crystal & symmetry & functional & remark & formation energy [eV per atom] & experiment \\
\hline
NaLiTa2O6 & P4/mmm & RPBE & doubtful: it includes the strain energy of another functional's geometry & -2.42 & - \\
In3AlGa2P6 & #157 & r2SCAN & - & -0.44 & - \\
Li2CoCl4 & #65 & PBEsol & - & -1.32 & - \\
La4FeCo3Si4 & #121 & SevenNet-l3i5 (machine-learned potential) & - & -0.70 & - \\
fluorite ZrO2 & - & PBE & - & -3.53 & ZrO2 (monoclinic, P21/c): formation enthalpy -261.5 kcal/mol (298 K) \\
YSc2GaN4 & #166 & MACE-MPA-0 (machine-learned potential) & - & -1.36 & - \\
CdZn4S5 & #160 & r2SCAN & doubtful: it includes the strain energy of another functional's geometry & -0.94 & - \\
Zn3In2GeO8 & #8 & SevenNet-0 (machine-learned potential) & - & -1.56 & - \\
AuZn3SbO6 & #167 & PBEsol & - & -0.98 & - \\
hexagonal Ni2In & P63/mmc & SevenNet-0 (machine-learned potential) & - & -0.05 & - \\
PbSnCl4 & P4/nmm & rev-vdW-DF2 & doubtful: it includes the strain energy of another functional's geometry & -1.15 & - \\
SrLa2CoO5 & I4/mcm & PBE+U & - & -3.08 & - \\
TaSiC2 & #156 & LDA & doubtful: it includes the strain energy of another functional's geometry & 0.02 & - \\
TaWS4 & #187 & PBE & doubtful: it includes the strain energy of another functional's geometry & -0.98 & - \\
Sr2ZrRuO6 & I4/m & r2SCAN & doubtful: it includes the strain energy of another functional's geometry & -2.87 & - \\
Al5InSb6 & #157 & PET-OMAD-S (machine-learned potential) & - & -0.11 & - \\